Simulation summary

Q: What does PBEsol give for KHgS [C2/m]?
A: The lowest optical phonon at the zone centre (negative if imaginary) is 47.42 cm⁻¹.

Task: estimate the PET-OMat-S (machine-learned potential) result for KGeVCl₆ [P312].
Answer: lowest optical phonon at the zone centre (negative if imaginary) 20.76 cm⁻¹

Q: What does PET-MAD-S 1.6 (machine-learned potential) give for Zr₃Pd₅ [P4/mmm]?
A: The lowest optical phonon at the zone centre (negative if imaginary) is 59.39 cm⁻¹.

Task: estimate the PBEsol result for AcZn₂VN₄ [I4̄2m].
Answer: lowest optical phonon at the zone centre (negative if imaginary) 134.7 cm⁻¹

Task: estimate the PBEsol result for BaMg₂Bi₂ [I4/mmm].
Answer: lowest optical phonon at the zone centre (negative if imaginary) 53.11 cm⁻¹

Task: estimate the PBEsol result for TiVSi₄ [C2/m].
Answer: lowest optical phonon at the zone centre (negative if imaginary) 165.6 cm⁻¹

Task: estimate the PBEsol result for Ga3Al2PSb4 [R3m].
Answer: lowest optical phonon at the zone centre (negative if imaginary) 33.18 cm⁻¹

Q: What does PBEsol give for Sc₂InS [R3m]?
A: The lowest optical phonon at the zone centre (negative if imaginary) is 87.58 cm⁻¹.

Task: estimate the PBEsol result for Ca2Mg3Y [P4/mmm].
Answer: lowest optical phonon at the zone centre (negative if imaginary) 90.22 cm⁻¹

Q: What does PET-OMAD-S+D3(BJ) (machine-learned potential) give for YAsS4 [P-1]?
A: The lowest optical phonon at the zone centre (negative if imaginary) is 75.96 cm⁻¹.

Q: What does PBEsol give for Sr3RhIn3Sn2 [P-62m]?
A: The lowest optical phonon at the zone centre (negative if imaginary) is 69.78 cm⁻¹.

Q: What does PBEsol give for TiRu₆Si₅ [Cmmm]?
A: The lowest optical phonon at the zone centre (negative if imaginary) is 86.67 cm⁻¹.

Task: estimate the r2SCAN result for Ir₈Co [I4/mmm].
Answer: lowest optical phonon at the zone centre (negative if imaginary) 115.3 cm⁻¹

Q: What does PET-OMat-S (machine-learned potential) give for W₄Mo₄Cr [Fmmm]?
A: The lowest optical phonon at the zone centre (negative if imaginary) is 123.4 cm⁻¹.

Task: estimate the PET-OMat-S (machine-learned potential) result for FeNiZn₂ [P4/mmm].
Answer: lowest optical phonon at the zone centre (negative if imaginary) 133.1 cm⁻¹

Task: estimate the EAM (force field) result for Ag3Cu7 [P4/mmm] (remark: doubtful: it relaxed to a cell whose proportions differ from the given one's by over 8%).
Answer: lowest optical phonon at the zone centre (negative if imaginary) 46.88 cm⁻¹

Q: What does PBEsol give for Mg₂RuIn [P6₃/mmc]?
A: The lowest optical phonon at the zone centre (negative if imaginary) is 66.75 cm⁻¹.

Q: What does PBEsol give for Cs₂SeF₄Cl₂ [I4/m]?
A: The lowest optical phonon at the zone centre (negative if imaginary) is 18.03 cm⁻¹.

Q: What does PBEsol give for ordered Hf₀.₅Zr₀.₅Cu₃ [R3̄]?
A: The lowest optical phonon at the zone centre (negative if imaginary) is 57.55 cm⁻¹.

Task: estimate the PBEsol result for Nb₃WCN₃ [P3m1].
Answer: lowest optical phonon at the zone centre (negative if imaginary) 124.1 cm⁻¹

Task: estimate the PBEsol result for Hf₄C₂SiGe [P6̄m2].
Answer: lowest optical phonon at the zone centre (negative if imaginary) 62.20 cm⁻¹

Task: estimate the SevenNet-0 (machine-learned potential) result for Pb₂Sn₂S₃Se [R3̄m].
Answer: lowest optical phonon at the zone centre (negative if imaginary) -52.75 cm⁻¹

Task: estimate the PET-MAD-S 1.6 (machine-learned potential) result for Mg₂B [P3̄m1].
Answer: lowest optical phonon at the zone centre (negative if imaginary) 69.06 cm⁻¹

Task: estimate the PBEsol result for YPd₃Au₄ [Immm].
Answer: lowest optical phonon at the zone centre (negative if imaginary) 65.36 cm⁻¹

Task: estimate the MACE-MPA-0 (machine-learned potential) result for VRh₂Ga [I4/mmm].
Answer: lowest optical phonon at the zone centre (negative if imaginary) 116.5 cm⁻¹

Q: What does PBEsol give for Ti₅MoCu₂ [I4/mmm]?
A: The lowest optical phonon at the zone centre (negative if imaginary) is 55.97 cm⁻¹.

Task: estimate the PBEsol result for Rh₃Al₄ [R3̄m].
Answer: lowest optical phonon at the zone centre (negative if imaginary) 120.8 cm⁻¹

Task: estimate the PBEsol result for ZrTi₂VN₄ [R3̄m].
Answer: lowest optical phonon at the zone centre (negative if imaginary) 151.7 cm⁻¹

Q: What does MACE-MPA-0 (machine-learned potential) give for Ni₈Cu₃ [C2/m]?
A: The lowest optical phonon at the zone centre (negative if imaginary) is 99.18 cm⁻¹.

Q: What does MEAM (force field) give for Mn₆Co₅Ni [Immm]?
A: The lowest optical phonon at the zone centre (negative if imaginary) is -66.36 cm⁻¹.

Q: What does r2SCAN give for MnRh₃Pt [P2₁/m] (remark: not the ground state)?
A: The lowest optical phonon at the zone centre (negative if imaginary) is 107.5 cm⁻¹.

Task: estimate the MACE-MPA-0 (machine-learned potential) result for Ti₃CuAl₂ [P2/m].
Answer: lowest optical phonon at the zone centre (negative if imaginary) 104.3 cm⁻¹